{"formula": "otherwise bare Si(001)-(2×1) with one C atom immediately beneath the site", "case": "reaction SiH2Cl* → SiHCl* + H* (decomposition of an adsorbed fragment; the group's H moves to a surface Si atom that is three or more bonds from its site, and its Si atom bonds to a surface Si atom that is two bonds from its site) at the two atoms of one dimer (Si-SiH2Cl and Si-Cl), 2.36 nm² simulation cell", "xc": "r2SCAN+rVV10", "zero-point correction to the activation barrier [eV]": -0.09}
{"formula": "the gas-phase dissociation SiF3(NEt2)⁺ → SiF2(NEt2) + F⁺", "xc": "ωB97M-V//ωB97X-D3(BJ)", "remark": "not checked against measurements", "dissociation energy at 0 K [eV]": 15.77}
{"formula": "TiO2 (anatase, (101) surface, no adsorbates)", "case": "ordered monolayer of the amine C12H27N (R-NH2 → RNH2*, R = dodecyl)", "xc": "rev-vdW-DF2", "remark": "this kind of calculation missed its lab check", "packing density with the lowest energy per molecule (out of 2.58, 3.45 and 5.17) [molecules/nm²]": 2.58}
{"formula": "SiC (polytype 4H, P63mc) with 3.8×10²⁰ cm⁻³ of As impurities at 0.781% occupancy of the Si sublattice", "case": "r2SCAN cell dimensions of the dopant-free crystal, periodic neutral dopants, k site 4-fold coordinated by C, local point group 3m, spin-orbit effects excluded", "xc": "r2SCAN", "remark": "the same calculation in HSE06 missed its lab check; another form is close in energy, and other methods may prefer it", "calculated change in the band gap (undoped host with as many electrons in jellium) [eV]": -0.003, "optical effective mass (undoped host with as many electrons in jellium) [m_e]": 0.407, "unscreened plasma energy (undoped host with as many electrons in jellium) [eV]": 1.13}
{"formula": "amorphous In-Ga oxide (In:Ga = 2:1)", "case": "Ga atom (bonded to 4 O; 1.93 Å from the defect) at an O vacancy (charge 0; the missing O was bonded to 2 In and 1 Ga; nearest metals In at 1.5 Å, In at 1.8 Å, Ga at 1.9 Å, Ga at 3.5 Å and In at 3.6 Å)", "xc": "r2SCAN", "remark": "such values missed their lab check; a learned potential made the glass", "quadrupole coupling C_Q of ⁷¹Ga [MHz]": 22.7, "field-gradient asymmetry η": 0.75}
{"formula": "clean (110) surface of tungsten", "case": "reaction Ru(EtCp)2 → C14H17Ru* + H* (by C-H scission; Ru(EtCp)2 = bis(ethylcyclopentadienyl)ruthenium) at a full inhibitor layer of butylphosphonic acid (bound by BuPO3H2 → PC4H10O3* + ½ H2; 5.4 per nm²), less one molecule per cell,, lateral cell area 1.48 nm², under 10 Pa of gas", "xc": "transition-state theory on optB88-vdW//r2SCAN+rVV10", "remark": "not checked against measurements; an unconfirmed saddle; the reference layer relaxed to a lower form; with estimated vibrations", "Arrhenius activation energy of the reaction from the adsorbed state (250 °C) [eV]": 1.79, "log10 of the rate constant of the reaction from the adsorbed state in s⁻¹ (250 °C)": -4.6, "log10 of the reverse rate constant in s⁻¹ (250 °C)": 9.0, "log10 of the reaction probability per collision (250 °C)": -16.6}
{"formula": "the Σ3 (22-1)/(001)[1-10] asymmetric tilt grain boundary in diamond-cubic Si", "xc": "r2SCAN", "remark": "from thin grains and few k-points, so it can be tenths of an eV off; the two grains' band edges are offset, which narrows the gap", "highest occupied level relative to the bulk valence band maximum [eV]": 0.23, "lowest empty level relative to the bulk conduction band minimum [eV]": -0.24}
{"formula": "In in place of one Nb atom 4.1 Å below the Si-terminated NbSi2(10-12) surface", "xc": "rev-vdW-DF2", "height of In above the clean surface's top atoms [Å]": -4.05, "displacement of In from the lattice site [Å]": 0.09, "distance from In to the nearest Si [Å]": 2.75, "distance from In to the nearest Nb [Å]": 3.07, "Bader charge of In [e]": 0.33, "largest displacement of a host atom [Å]": 0.29}